First-principles data

Task: estimate the r2SCAN+rVV10 result for Ag2HgGeTe3S (Cm).
Answer: elastic constant (C11) 44.6 GPa, elastic constant (C12) 28.6 GPa, elastic constant (C13) 36.1 GPa, elastic constant (C22) 65.5 GPa, elastic constant (C23) 33.3 GPa and elastic constant (C33) 47.5 GPa

Task: estimate the r²SCAN result for Ba3Ga4O9 (barium gallium oxide) (P-1).
Answer: elastic constant (C44) 28.3 GPa, elastic constant (C55) 28.0 GPa, elastic constant (C66) 21.7 GPa, elastic constant (C14) -2.5 GPa, elastic constant (C15) -7.4 GPa and elastic constant (C16) 5.1 GPa

Q: What does r2SCAN+rVV10 give for La4GeTe3 (Cmmm)?
A: The elastic constant (C44) is 18.8 GPa, the elastic constant (C55) is 65.8 GPa and the elastic constant (C66) is 18.3 GPa.

Task: estimate the r2SCAN+rVV10 result for C6H6ClN5 (P21).
Answer: elastic constant (C44) 6.9 GPa, elastic constant (C55) 15.8 GPa, elastic constant (C66) 9.6 GPa, elastic constant (C15) 9.2 GPa, elastic constant (C25) -0.9 GPa and elastic constant (C35) 8.3 GPa